## Cr1 I6 Na3 in No. 163
r²SCAN results
remark: without LO-TO splitting
highest optical phonon frequency at Γ: 224 cm-1

## Cu8 Ru1 in No. 139
PBEsol results
volume per atom: 12 A^3/atom

## Co4 Pt5 in No. 139
SOGGA11 results
remark: doubtful: it includes the strain energy of another functional's geometry
formation energy per atom: -0.1 eV/atom

## BaPt in P63/mmc
PET-OMat-S (machine-learned potential) results
bulk elastic modulus: 43 GPa

## Al4 As5 In2 Sb1 in No. 156
PBEsol results
formation energy per atom: -0.3 eV/atom

## Ag12 Nb1 Sb2 Zr1 in No. 139
PBEsol results
volume per atom: 18 A^3/atom

## Li1 Na1 O6 Sn1 Te1 in No. 146
PBEsol results
CBM effective mass: 0.43 m_e

## Co2 Mn1 Zn1 in No. 225
HSE06 results
remark: doubtful; without LO-TO splitting
highest optical phonon frequency at Γ: 249 cm-1